Computed values

Within DD-PBE0 on HSE06 geometries, a B–N defect pair (B(Al)–N(i)) in 2H-AlN (charge +1, spin 1, about Cs symmetry, nucleus: Al with 4 N at 1.84 to 1.89 Å, 2.66 Å from the atom with the most spin, mean of 2 alike) (remark: the ground state is unsure; the isotropic part lacks core polarization) is found to have an isotropic ²⁷Al HFCC of 25.4 MHz and a ²⁷Al anisotropic hyperfine constant b (A∥ = a + 2b) of 4.37 MHz.
A Ga–Ga defect pair (Ga(Al)–Ga(Al)) in α-Al2O3 (R-3c) (charge -1, spin 1/2, about C1 symmetry, nucleus: Al with 6 O at 1.80 to 1.99 Å, 3.72 Å from the atom with the most spin) was studied in PBEsol on HSE06 geometries (remark: this charge is never the stable one; the isotropic part lacks core polarization), where its isotropic ²⁷Al HFCC equals 20.0 MHz and its ²⁷Al anisotropic hyperfine constant b (A∥ = a + 2b) equals 0.52 MHz.